Q: What does LDA give for an atomically thin sheet of lead bromide PbBr2 (P63mc) (3L)?
A: The calculated smallest direct gap is 2.321 eV.
When bulk PbBr2 (Pnma) is measured, the band gap is 4.23 eV (from exciton spectrum).

Q: What does PBE give for Ga substituting for Ge (site 2 of 4) in Ge3C (P-4m2) (4.17% Ga)?
A: The density of states within about 0.4 eV of the Fermi level is 0.107 states/eV per atom.

Task: estimate the HSE06@PBE result for a neutral tellurium vacancy (V(Te)) (site 2 of 6) in Bi3SbTe6 (P1) (30-site supercell).
Answer: calculated widest gap near the Fermi level 0.612 eV and calculated gap between filled and empty levels 0.612 eV

Q: What does PBE give for TiTaRu4Al2 (P4/mmm) (remark: doubtful)?
A: The density of states within about 0.4 eV of the Fermi level is 0.462 states/eV per atom.

Task: estimate the r2SCAN result for the (1 1 0) surface plane of NbCo2Al intermetallic (P4/mmm) (4.0 Å slab) (remark: doubtful: it includes the strain energy of another functional's geometry).
Answer: surface energy 2.32 J/m²

Q: What does rev-vdW-DF2 give for GeSb2SeTe3 (R3m)?
A: The energy of formation is -0.16 eV per atom.

Task: estimate the PBE result for the scandium aluminum oxide ScAlO3 (R3c).
Answer: calculated band gap 4.67 eV

Q: What does r2SCAN give for a neutral Zn-on-Bi antisite in KZnBi (P4/nmm) (24-atom cell)?
A: The calculated gap between filled and empty levels is 0.000 eV.

Q: What does SevenNet-l3i5 (machine-learned potential) give for SrSc2HfGe2 (I4mm)?
A: The bulk modulus is 63 GPa.

Q: What does revPBE+D3(BJ) give for a gallium substitutional on germanium (Ga(Ge)) (next to 3 C and 1 Ge) in Ge2SiC (Cm) (12.5% Ga substitution)?
A: The density of states within about 0.4 eV of the Fermi level is 0.136 states/eV per atom.

Task: estimate the r2SCAN result for BiPO4 (Cmcm).
Answer: lattice constant a 6.993 Å, lattice constant b 6.386 Å, lattice constant c 7.185 Å, density 6.292 g/cm³, mean distance to the nearest neighbour 1.681 Å and shortest distance between two atoms 1.531 Å
When BiPO4 (P21/m) is measured, the density is 6.323 g/cm³.

Q: What does PET-OMat-S (machine-learned potential) give for a neutral Rb vacancy in antifluorite Rb2Te (Fm-3m) (24-atom cell, Te-rich)?
A: The defect formation energy is 0.30 eV.

Q: What does r2SCAN give for the (110) surface of Hf5CN4 (I4/m) (5.1 Å film)?
A: The work function is 2.61 eV.

Q: What does PBE give for the (11-20) surface of ilmenite-type LiNbO3 (R-3) (7.8 Å film)?
A: The electron affinity is 3.19 eV.
Experimentally, LiNbO3 (R3c) has an electron affinity of 1.5 eV.

Q: What does PBEsol give for Ta2WMoAl12 intermetallic (Pmmm) (remark: doubtful)?
A: The density of states within about 0.4 eV of the Fermi level is 0.375 states/eV per atom.

Task: estimate the HSE06 result for the (1 0 0) surface plane of lithium magnesium arsenide LiMgAs (P4/nmm) (7.9 Å slab).
Answer: calculated band gap 0.68 eV

Q: What does PBE give for a nickel substitutional on rhodium (Ni(Rh)) in RhCoAl2 intermetallic (P4/mmm) (1 out of 8) (remark: doubtful)?
A: The net spin moment of the cell is 1.399 μB.

Task: estimate the LDA result for a sheet of InGaSeTe (R3m) (3 layers) (remark: doubtful).
Answer: ionization potential 5.21 eV

Q: What does r2SCAN give for a tungsten substitutional on tantalum (W(Ta)) (site 2 of 3) in vanadium tantalum silicide VTa3Si4 (Pmm2) (16.7% W substitution)?
A: The density of states within about 0.4 eV of the Fermi level is 0.427 states/eV per atom.

Q: What does PBE+D3(BJ) give for an aluminum substitutional on mercury (Al(Hg)) in potassium mercury oxide K2HgO2 (I4/mmm) (1 out of 5) (remark: doubtful: it includes the strain energy of another functional's geometry)?
A: The substitution energy is -2.03 eV.

Q: What does PET-OMat-S (machine-learned potential) give for a neutral yttrium vacancy (V(Y)) in BiYO2Te (I4mm) (25-atom supercell, elemental reference states)?
A: The defect formation energy is 8.45 eV.

Q: What does PBEsol give for the YZnPO (11-20) surface (R-3m) (3.8 Å slab)?
A: The electron affinity is 2.96 eV.

Task: estimate the HSE06 result for a (11-20) slab of sodium chromium selenide NaCrSe2 (≈8-Å-thick layer, indices in the ordered crystal's lattice basis).
Answer: calculated band gap 1.09 eV

Task: estimate the rev-vdW-DF2 result for the Hf2CSi (1 0 0) surface (Imm2) (9.3 Å slab).
Answer: work function 4.10 eV